At the r²SCAN level, SrZnGaAl$_2$ (Imm2) shows an electrons per atom (filled shells, Al 3p) of 2.6 and a band centre from the Fermi level (filled shells, Al 3p) of -2.94 eV.
According to r²SCAN, Fr2K4Zn2O5 (C2/m) has an electrons per atom (filled shells, K 3p) of 6.0, a band centre from the valence band top (filled shells, K 3p) of -13.06 eV, an electrons per atom (filled shells, Zn 3d) of 9.9, a band centre from the valence band top (filled shells, Zn 3d) of -5.17 eV, an electrons per atom (filled shells, O 2p) of 5.4 and a band centre from the valence band top (filled shells, O 2p) of -1.22 eV.
According to r²SCAN, Ca$_2$Rh$_4$GaGe$_3$ (P$\bar{4}$m2) has an electrons per atom (filled shells, Ge 4s) of 1.4, a band centre from the Fermi level (filled shells, Ge 4s) of -9.34 eV, an electrons per atom (filled shells, Ge 4p) of 2.9 and a band centre from the Fermi level (filled shells, Ge 4p) of -3.64 eV.
According to r²SCAN, Pt$_2$AuIn$_2$ (Immm) has an electrons per atom (filled shells, In 5p) of 2.1 and a band centre from the Fermi level (filled shells, In 5p) of -4.12 eV.
According to r²SCAN, InNbS$_2$ (P$\bar{6}$m2) has an electrons per atom (filled shells, In 5s) of 1.3, a band centre from the Fermi level (filled shells, In 5s) of -4.85 eV, an electrons per atom (filled shells, In 5p) of 1.6, an electrons per atom (filled shells, Nb 4d) of 4.2, an electrons per atom (filled shells, S 3p) of 4.4 and a band centre from the Fermi level (filled shells, S 3p) of -3.84 eV.
At the r²SCAN level, Y2SnF8 (C2/m) shows an electrons per atom (filled shells, Y 4d) of 0.9, a band centre from the valence band top (filled shells, Y 4d) of -3.54 eV, an electrons per atom (filled shells, Sn 5s) of 1.9, a band centre from the valence band top (filled shells, Sn 5s) of -2.57 eV, an electrons per atom (filled shells, Sn 5p) of 0.6 and a band centre from the valence band top (filled shells, Sn 5p) of -3.56 eV.
At the r²SCAN level, Ti$_5$MoMn$_4$ (P4/mmm) shows an electrons per atom (filled shells, Ti 3d) of 2.9, a band centre from the Fermi level (filled shells, Ti 3d) of -1.60 eV, an electrons per atom (filled shells, Mo 4d) of 5.6, a band centre from the Fermi level (filled shells, Mo 4d) of -1.82 eV, an electrons per atom (filled shells, Mn 3d) of 5.8 and a band centre from the Fermi level (filled shells, Mn 3d) of -2.27 eV.
At the r²SCAN+rVV10 level, C$_{14}$H$_{17}$N$_3$O$_4$ (P$\bar{1}$) shows an electrons per atom (filled shells, N 2p) of 3.9 and a band centre from the valence band top (filled shells, N 2p) of -4.45 eV.
According to r²SCAN, SrCuAsSe3 (P21/m) has an electrons per atom (filled shells, Cu 3d) of 9.8, a band centre from the valence band top (filled shells, Cu 3d) of -2.16 eV, an electrons per atom (filled shells, As 4s) of 2.0, a band centre from the valence band top (filled shells, As 4s) of -10.89 eV, an electrons per atom (filled shells, As 4p) of 2.6 and an electrons per atom (filled shells, Se 4p) of 4.8.
According to r²SCAN+U, Li$_3$V$_2$F$_8$ (P2$_1$/c) has an electrons per atom (filled shells, V 3d) of 3.1, a band centre from the Fermi level (filled shells, V 3d) of -2.27 eV, an electrons per atom (filled shells, F 2p) of 5.7 and a band centre from the Fermi level (filled shells, F 2p) of -6.25 eV.
According to r²SCAN, ordered In$_{0.2}$Ga$_{0.8}$ (Fmmm) has an electrons per atom (filled shells, In 5s) of 1.2, a band centre from the Fermi level (filled shells, In 5s) of -4.59 eV, an electrons per atom (filled shells, In 5p) of 1.7, a band centre from the Fermi level (filled shells, In 5p) of -4.13 eV, an electrons per atom (filled shells, Ga 4s) of 1.3 and a band centre from the Fermi level (filled shells, Ga 4s) of -5.19 eV.
According to r²SCAN+rVV10, Y6Sb5Te (C2/m) has an electrons per atom (filled shells, Y 4d) of 2.0, an electrons per atom (filled shells, Sb 5s) of 1.5, a band centre from the Fermi level (filled shells, Sb 5s) of -9.61 eV, an electrons per atom (filled shells, Sb 5p) of 3.9, a band centre from the Fermi level (filled shells, Sb 5p) of -2.73 eV and an electrons per atom (filled shells, Te 5s) of 1.6.
At the r²SCAN level, La2Ru2GaSn (Cm) shows an electrons per atom (filled shells, Sn 5p) of 2.7 and a band centre from the Fermi level (filled shells, Sn 5p) of -2.41 eV.
At the r²SCAN level, Nb4SnC2S (P-6m2) shows an electrons per atom (filled shells, C 2p) of 3.2, a band centre from the Fermi level (filled shells, C 2p) of -4.89 eV, an electrons per atom (filled shells, S 3p) of 4.5 and a band centre from the Fermi level (filled shells, S 3p) of -5.88 eV.
At the r²SCAN+rVV10 level, Ba$_6$BiP$_3$ (P2$_1$/m) shows an electrons per atom (filled shells, Ba 5p) of 6.0, a band centre from the valence band top (filled shells, Ba 5p) of -13.59 eV, an electrons per atom (filled shells, Bi 6s) of 1.8, a band centre from the valence band top (filled shells, Bi 6s) of -9.53 eV, an electrons per atom (filled shells, Bi 6p) of 4.9 and a band centre from the valence band top (filled shells, Bi 6p) of -1.01 eV.
According to r²SCAN, MnV$_4$S$_8$ (F$\bar{4}$3m) has an electrons per atom (filled shells, Mn 3d) of 5.3, a band centre from the valence band top (filled shells, Mn 3d) of -2.84 eV, an electrons per atom (filled shells, V 3d) of 3.7, a band centre from the valence band top (filled shells, V 3d) of -2.47 eV, an electrons per atom (filled shells, S 3p) of 4.6 and a band centre from the valence band top (filled shells, S 3p) of -3.37 eV.
According to r²SCAN, RhCu5Zn2 (Pbam) has an electrons per atom (filled shells, Rh 4d) of 8.8, a band centre from the Fermi level (filled shells, Rh 4d) of -2.31 eV, an electrons per atom (filled shells, Cu 3d) of 9.8, a band centre from the Fermi level (filled shells, Cu 3d) of -3.11 eV, an electrons per atom (filled shells, Zn 3d) of 10 and a band centre from the Fermi level (filled shells, Zn 3d) of -7.50 eV.
At the r²SCAN+U level, Mn2Nb3VO12 (Pc) shows an electrons per atom (filled shells, O 2p) of 4.9 and a band centre from the valence band top (filled shells, O 2p) of -3.67 eV.
At the r²SCAN level, La$_2$ScAg$_3$ (P4/mmm) shows an electrons per atom (filled shells, La 5d) of 2.4, a band centre from the Fermi level (filled shells, La 5d) of -1.62 eV, an electrons per atom (filled shells, La 4f) of 0.1, a band centre from the Fermi level (filled shells, La 4f) of -1.43 eV, an electrons per atom (filled shells, Sc 3d) of 1.8 and a band centre from the Fermi level (filled shells, Sc 3d) of -1.69 eV.
According to r²SCAN, Mg$_6$PdIn$_3$ (P2$_1$/m) has an electrons per atom (filled shells, Pd 4d) of 9.7, a band centre from the Fermi level (filled shells, Pd 4d) of -3.35 eV, an electrons per atom (filled shells, In 5s) of 1.5, a band centre from the Fermi level (filled shells, In 5s) of -5.44 eV, an electrons per atom (filled shells, In 5p) of 2.9 and a band centre from the Fermi level (filled shells, In 5p) of -2.91 eV.
According to r²SCAN, Zr$_2$NiIn$_5$ (P4$_2$/mnm) has an electrons per atom (filled shells, In 5p) of 2.1 and a band centre from the Fermi level (filled shells, In 5p) of -3.09 eV.
At the r²SCAN level, LaNiIrGa$_2$ (I$\bar{4}$m2) shows an electrons per atom (filled shells, La 5d) of 2.1, a band centre from the Fermi level (filled shells, La 5d) of -2.71 eV, an electrons per atom (filled shells, La 4f) of 0.2, a band centre from the Fermi level (filled shells, La 4f) of -1.89 eV, an electrons per atom (filled shells, Ni 3d) of 8.8 and a band centre from the Fermi level (filled shells, Ni 3d) of -1.96 eV.
At the r²SCAN+U+rVV10 level, CsCaMnCl$_5$ (C2/c) shows an electrons per atom (filled shells, Cs 5p) of 6.0, a band centre from the valence band top (filled shells, Cs 5p) of -6.12 eV, an electrons per atom (filled shells, Mn 3d) of 5.2, a band centre from the valence band top (filled shells, Mn 3d) of -2.35 eV, an electrons per atom (filled shells, Cl 3p) of 5.7 and a band centre from the valence band top (filled shells, Cl 3p) of -1.59 eV.
According to r²SCAN+rVV10, Tl$_4$SbBr$_7$ (C2/m) has an electrons per atom (filled shells, Tl 6s) of 2.0, a band centre from the valence band top (filled shells, Tl 6s) of -4.10 eV, an electrons per atom (filled shells, Tl 6p) of 0.8, an electrons per atom (filled shells, Sb 5s) of 1.9, a band centre from the valence band top (filled shells, Sb 5s) of -7.98 eV and an electrons per atom (filled shells, Sb 5p) of 2.2.
At the r²SCAN+U level, La2FeAlO6 (R-3) shows an electrons per atom (filled shells, Al 3p) of 0.6, a band centre from the valence band top (filled shells, Al 3p) of -3.94 eV, an electrons per atom (filled shells, O 2p) of 5.0 and a band centre from the valence band top (filled shells, O 2p) of -2.37 eV.
According to r²SCAN+rVV10, K4Na2AsP (P-6m2) has an electrons per atom (filled shells, P 3p) of 4.8 and a band centre from the valence band top (filled shells, P 3p) of -0.52 eV.
At the r²SCAN level, K$_2$MgPd$_3$F$_{12}$ (C2/m) shows an electrons per atom (filled shells, K 3p) of 6.0, a band centre from the Fermi level (filled shells, K 3p) of -12.84 eV, an electrons per atom (filled shells, Pd 4d) of 8.0, a band centre from the Fermi level (filled shells, Pd 4d) of -3.05 eV, an electrons per atom (filled shells, F 2p) of 5.7 and a band centre from the Fermi level (filled shells, F 2p) of -4.47 eV.
According to r²SCAN+rVV10, BaTe$_3$ (Pmm2) has an electrons per atom (filled shells, Ba 5p) of 6.0, a band centre from the Fermi level (filled shells, Ba 5p) of -13.84 eV, an electrons per atom (filled shells, Te 5s) of 1.9, a band centre from the Fermi level (filled shells, Te 5s) of -11.08 eV, an electrons per atom (filled shells, Te 5p) of 4.5 and a band centre from the Fermi level (filled shells, Te 5p) of -2.63 eV.
According to r²SCAN, La2PdIn3 (Pmm2) has an electrons per atom (filled shells, La 5d) of 2.0, a band centre from the Fermi level (filled shells, La 5d) of -2.05 eV, an electrons per atom (filled shells, La 4f) of 0.1, a band centre from the Fermi level (filled shells, La 4f) of -1.35 eV, an electrons per atom (filled shells, Pd 4d) of 9.3 and a band centre from the Fermi level (filled shells, Pd 4d) of -2.92 eV.
At the r²SCAN level, La$_6$CoRu$_2$ (P2$_1$/c) shows an electrons per atom (filled shells, Ru 4d) of 7.4 and a band centre from the Fermi level (filled shells, Ru 4d) of -2.07 eV.
According to r²SCAN+U, Ba$_2$Mn$_2$TiSi$_2$O$_9$(PO$_4$) (P$\bar{1}$) has an electrons per atom (filled shells, Ba 5p) of 5.9, a band centre from the valence band top (filled shells, Ba 5p) of -10.29 eV, an electrons per atom (filled shells, Mn 3d) of 5.0, a band centre from the valence band top (filled shells, Mn 3d) of -3.54 eV, an electrons per atom (filled shells, Ti 3d) of 1.9 and a band centre from the valence band top (filled shells, Ti 3d) of -4.52 eV.
At the r²SCAN+rVV10 level, ordered InI$_{0.8}$Cl$_{0.2}$ (I4) shows an electrons per atom (filled shells, In 5s) of 1.9, a band centre from the valence band top (filled shells, In 5s) of -2.97 eV, an electrons per atom (filled shells, In 5p) of 1.0, an electrons per atom (filled shells, I 5p) of 5.2, a band centre from the valence band top (filled shells, I 5p) of -2.35 eV and an electrons per atom (filled shells, Cl 3p) of 5.4.